Calculated properties

r²SCAN+rVV10 predicts that NaUCl4 (space group C2/m) has a net magnetic moment μ of 0.50 μB per atom.
r2SCAN meta-GGA predicts that monoclinic RbSb$_2$O$_4$(PO$_4$) (space group C2/c) has a band gap pressure coefficient of 91.5 meV/GPa, a calculated slope of E$_g$ versus the natural logarithm of volume of -8.06 eV, a calculated change in the smallest direct energy gap per unit volumetric strain of -8.63 eV and a K of 88.0 GPa.
r2SCAN meta-GGA gives tetragonal Sc$_2$ZrGa intermetallic (space group P4/mmm) a Ga 4p PDOS per atom integrated over occupied states of 2.7 and an occupied Ga 4p band centre relative to E$_F$ of -2.14 eV.
r2SCAN meta-GGA predicts that LiAmCl4 (space group I41/a) has a CBM effective mass of 20.00 m₀.